Calculated properties

r2SCAN ΔSCF on r2SCAN+rVV10 geometries predicts that a Cl atom (bonded to B, and to Cu of the surface) of intact adsorbed BCl2 on clean Cu(111) (coverage 1.14 per nm²) (remark: not checked against measurements) has a chemical shift of the chlorine 2p3/2 binding energy relative to chlorine bonded to hydrogen in HCl vapour, corrected by adding the work function of the adsorbate-free surface of -3.47 eV, a Cl 2p3/2 BE shift, initial-state part (adsorbate-free surface WF added, reference: Cl bonded to H in gas-phase HCl) of 0.45 eV and a core-hole screening part of the Cl 2p3/2 CLS relative to Cl bonded to H in an isolated HCl molecule, with the pre-adsorption surface work function added to the binding energy of -3.92 eV.
DFT (PBEsol) predicts that tin-doped Hf0.5Zr0.5O2, antipolar orthorhombic phase (Pbca), dopant concentration 12.5% of cation sites (stress-free, one quasi-random Hf14Zr14Sn4O64 cell) (remark: not checked against measurements) has an energy relative to the polar o-phase (Pca2_1) of -10.6 meV per formula unit.
DFT (PBEsol) gives the band of the twist of BH2 bonded to Ge and Si (one mode per cell) at the reacting site after the step BH3(g) → BH2* + H* (at the two atoms of one dimer (bare Si and bare Ge)) on Si(001)-(2×1):H surface (termination intact outside the sites involved) (2.4 nm² cell) (remark: not checked against measurements; the product may have lower forms) an IR intensity per cell with the field normal to the surface of 0.0 km/mol.
r2SCAN on r2SCAN+rVV10 geometries predicts that an F atom (bonded to C; one of 3 alike) of intact adsorbed CF3 on bare Ru(0001) (coverage 0.99 per nm²) has a Bader effective charge of fluorine in the ground state of -0.66 e, a Q_Bader of F (final state, incl. core-hole charge) of 0.00 e, a ΔN_Bader of the adsorbate (core-hole state minus ground state, overestimates charge transfer) of 0.45 and a spread of the F 1s initial-state shifts across like atoms (highest minus lowest) of 0.06 eV.
DFT (PBEsol) gives LaRu2Al2B (space group No. 123) (r2SCAN structure) a G/A (ballistic) across (001) of 0.350 ×10¹⁵ S/m², a G/A (ballistic) across (100) of 0.278 ×10¹⁵ S/m², a G/A (ballistic) across (110) of 0.271 ×10¹⁵ S/m², a G/A (ballistic) across (101) of 0.321 ×10¹⁵ S/m² and a G/A (ballistic) across (111) of 0.303 ×10¹⁵ S/m².
CCSD(T)//ωB97X-D3(BJ) gives the gas-phase dissociative electron attachment e⁻ + NEtMe → NEt + CH3⁻ (parent molecule: ethylmethylaminyl radical) (remark: not checked against measurements) a thermochemical reaction threshold ΔE(0 K) of 3.04 eV.
CCSD(T)//ωB97X-D3(BJ) gives the gas-phase dissociative ionization e⁻ + ReBr2 → ReBr⁺ + Br + 2 e⁻ (remark: not checked against measurements) a thermochemical reaction threshold ΔE(0 K) of 11.66 eV.
transition-state theory on RPBE//r2SCAN+rVV10 predicts that the reaction CH3* + H* → CH4(g) (recombinative desorption) at two neighbouring top atoms (Ga-CH3 and Ga-H) on H-terminated In0.25Ga0.75N(0001) apart from the reaction site (H on three top atoms in four, 1.11 nm² cell) (remark: r2SCAN+rVV10 missed its lab check on barriers; one random arrangement of the alloy) has a log10 of the rate constant in s⁻¹ at 700 °C of 1.7, a log10 of the rate constant in s⁻¹ at 900 °C of 3.7 and a log10 of the rate constant in s⁻¹ at 1100 °C of 5.1.
scalar-relativistic Hartree-Fock predicts that an isolated system of one neutral helium atom and one neutral scandium atom (lowest electronic state found, relative to the separate atoms) (remark: not checked against measurements) has an interatomic potential at 0.05 Å of 8564.8 eV, an interatomic potential at 0.07 Å of 5460.6 eV, an interatomic potential at 0.1 Å of 3254.4 eV, an interatomic potential at 0.125 Å of 2304.8 eV, an interatomic potential at 0.15 Å of 1720.9 eV and an interatomic potential at 0.2 Å of 1060.7 eV.
r2SCAN on r2SCAN+rVV10 geometries predicts that one Xe atom in p-OSG (SiCOH) with 2 CH3 per 3 Si (cell composition Si27C18O45H54) (at one cell's lowest site, centred 2.48 Å from the nearest atom of the undisturbed glass, closest contact Xe to H 3.18 Å) (remark: not checked against measurements; the glass is a bond-switching model) has a solution energy (relative to the free gas, negative if bound) of -0.04 eV.
transition-state theory on PBE0-D3(BJ) with Lindemann falloff gives the gas-phase reaction Al(CH2CHCH2)(N(CH3)2)2 → Al(CH2CHCH)(N(CH3)2) + HN(CH3)2 (remark: the same calculation in ωB97M-V missed its lab check on main-group rates; the saddle lies below the separated products) a common logarithm of the gas-phase rate coefficient in s⁻¹ at 300 °C, N2 pressure 100 Pa of -0.5.
PBE0-D3(BJ) gives the gas-phase reaction Ta(OEt)5 + H2 → TaH(OEt)4 + EtOH (remark: not checked against measurements) a ΔH_rxn at 298 K of 114.8 kJ/mol and a reaction entropy ΔSr (298 K, 1 bar) of 60 J/(mol K).